First-principles data

Task: estimate the HISS result for CdIn2GeP4 (I-4).
Answer: calculated band gap by HISS 1.64 eV and calculated excess of the least direct gap over the band gap by HISS 0.00 eV

Q: What does the study of a defect in DD-RSH-CAM (with r2SCAN+rVV10's lattice and size correction) give for a substitutional palladium impurity at the silver site (PdAg) in AgCdBeAlS4 (I-4)?
A: The defect's donor level by DD-RSH-CAM, below the conduction-band bottom is 3.08 eV, the defect's acceptor level by DD-RSH-CAM, above the valence-band top is 2.93 eV and the defect's deepest level by DD-RSH-CAM, from the nearer band edge is 0.87 eV.

Task: estimate the DFT-r2SCAN result for Na2CdSiO4 (Pc).
Answer: density 3.80 g/cm³, energy above competing phases 5 meV/atom and cohesive energy 4.62 eV/atom

Task: estimate the DFT-r2SCAN result for YRu2B2 (Fddd).
Answer: formation energy -0.62 eV per atom

Task: estimate the DFT-r2SCAN result for KMgZrF7 (Cmcm).
Answer: net magnetic moment 0.00 μB per atom

Q: What does DFT-r2SCAN give for Sr3Ge2Sb4 (Cc)?
A: The electronic permittivity by r2SCAN is 11.94.

Task: estimate the DFT-r2SCAN result for tricalcium tungstate (Ia-3).
Answer: density 4.85 g/cm³ and cohesive energy 6.12 eV/atom

Task: estimate the DFT-r2SCAN result for Ba4Mo3S7 (Fm-3m).
Answer: shear modulus 21 GPa and Young's modulus 55 GPa

Task: estimate the r2SCAN+rVV10 result for KNdTeSe (R3m) (remark: 4f moments left out).
Answer: net magnetic moment 0.00 μB per atom

Q: What does r2SCAN+rVV10 give for Sr6O5 (P-1)?
A: The density is 4.74 g/cm³, the energy above competing phases is 79 meV/atom, the cohesive energy is 5.04 eV/atom and the states at Fermi level is 0.08 per eV per atom.

Q: What does harmonic phonons in HSE06 (as a correction to r2SCAN's) give for Li5AlH2F6 (P4_332)?
A: The lowest optical phonon at Γ (negative if imaginary) by HSE06 is 98 cm⁻¹, the highest phonon at Γ without the LO shift by HSE06 is 1168 cm⁻¹, the lowest phonon among the waves that double the cell (negative if imaginary) by HSE06 is 71 cm⁻¹, the most imaginary phonon (negative, or 0 if there is none) by HSE06 is 0 cm⁻¹, the top of the phonon spectrum by HSE06 is 1203 cm⁻¹ and the mean phonon frequency by HSE06 is 428 cm⁻¹.

Task: estimate the G0W0 from r2SCAN result for LiSi2P3 (Cmc2_1).
Answer: calculated excess of the least direct gap over the band gap by G0W0, before the exciton 0.16 eV

Task: estimate the DFT-r2SCAN result for a (30-31)-oriented surface of YFe3Si2 (P6/mmm).
Answer: surface energy 2.00 J/m²

Task: estimate the DFT-r2SCAN result for KHf2V3O12 (R-3c).
Answer: mean surface energy of the equilibrium shape 0.57 J/m², share of the equilibrium shape on its main form of face 86 %, flatness of the equilibrium shape 1, elongation of the equilibrium shape 1.04, sphericity of the equilibrium shape 0.85 and formation energy of a 5 nm particle -2.904 eV per atom

Q: What does r2SCAN+rVV10 give for CsB2C4N (P3)?
A: The volume is 14.7 Å³ per atom.

Q: What does DFT-r2SCAN give for a (10-11)-oriented surface of ScReC2 (P6_3/mmc)?
A: The work function is 3.91 eV.

Q: What does DFT-HSE06 give for SrBiTiO3F3 (Pc)?
A: The calculated band gap is 4.73 eV.

Q: What does DFT-PBEsol give for AcPdIn (P-62m)?
A: The shear modulus is 28 GPa and the Young's modulus is 75 GPa.

Q: What does r2SCAN+rVV10 give for LiLaTe2 (R-3m)?
A: The volume is 31.4 Å³ per atom.

Task: estimate the DFT-r2SCAN result for selenium dioxide (Pmc2_1).
Answer: net magnetic moment 0.00 μB per atom

Task: estimate the DFT-HSE06 result for AgAuSc2O4 (P-6m2).
Answer: net magnetic moment 0.00 μB per atom

Q: What does DFT-r2SCAN give for a (101)-oriented surface of WMoTeSe3 (Cm) (remark: may be polar)?
A: The surface energy is 0.73 J/m².

Task: estimate the DFT-r2SCAN result for Sc2Zr2GeS8 (C2/m).
Answer: density 3.35 g/cm³, energy above competing phases 54 meV/atom and cohesive energy 5.28 eV/atom

Task: estimate the PET-MAD, by classical dynamics at 300 K result for Mg7Pt23Au4 (Cmmm) (temperature: 1200).
Answer: linear thermal expansion at 300 K in dynamics under a universal potential 14.6 10⁻⁶/K

Task: estimate the r2SCAN+rVV10 result for W2O4(P2O7) (Pnma).
Answer: volume 13.9 Å³ per atom

Q: What does DFT-r2SCAN give for Co3NiSi4 (P1)?
A: The formation energy is -0.42 eV per atom.

Q: What does DFT-r2SCAN give for K3Sc3Po2Se4 (C2/m)?
A: The volume is 28.9 Å³ per atom.

Task: estimate the DFT-r2SCAN result for Pt8PTe7 (P-4m2).
Answer: shear modulus 13 GPa and Young's modulus 37 GPa

Task: estimate the r2SCAN+rVV10 result for NaNbSb (P4/nmm).
Answer: bulk modulus 53 GPa

Q: What does r2SCANh give for marcasite-type OsAs2?
A: The calculated least direct gap is 1.59 eV, the calculated band gap with spin-orbit coupling is 1.24 eV, the density is 11.16 g/cm³ and the energy above competing phases is -212 meV/atom.
In experiments on OsAs2 (Pnnm), the optical gap is 0.9 eV (298 K, diffuse reflectance) and the density is 11.191 g/cm³ (loellingite).

Task: estimate the DFT-HSE06 result for lead pyrotantalate (C2/c).
Answer: calculated least direct gap 3.30 eV

Q: What does RPBE give for Al13O20 (C2/m) (compare: mixture)?
A: The volume in RPBE is 10.12 Å³ per atom, the formation energy in RPBE is -2.714 eV per atom and the largest moment on an atom in RPBE is 0.22 μB.